| Compound | System | Functional | Remark | Result |
|---|---|---|---|---|
| interstitial O near the interface of amorphous HfO2 on amorphous InGaZn4O7 | 3.1 Å into the amorphous InGaZn4O7 from interface 1, bonded to 1 Ga + 1 In + 2 Zn at charge 0, bonded to 1 Ga + 1 In + 2 Zn at charge -2 | HSE06 | one site in one model; a metastable level; the glass itself may hold the carrier; includes a wider rearrangement of the stack; this method missed its lab check | (0/-1) charge transition level above the VBM of amorphous InGaZn4O7 2.20 eV; thermodynamic transition level (0/-1), energy below the conduction band minimum of amorphous InGaZn4O7 0.27 eV; (0/-1) charge transition level above the VBM of amorphous HfO2 1.90 eV; thermodynamic transition level (0/-1), energy below the conduction band minimum of amorphous HfO2 3.65 eV; (-1/-2) charge transition level above the VBM of amorphous InGaZn4O7 1.64 eV; thermodynamic transition level (-1/-2), energy below the conduction band minimum of amorphous InGaZn4O7 0.83 eV |
| near-interface O vacancy with added NH, for a-Al2O3 on a-InGaZn4O7 | 0.1 Å into the a-Al2O3 from interface 1 | HSE06 | one site in one model; a metastable level; the passivant doesn't stay bonded at the defect; includes a wider rearrangement of the stack; this method missed its lab check | (+2/+1) charge transition level above the VBM of amorphous InGaZn4O7 2.06 eV |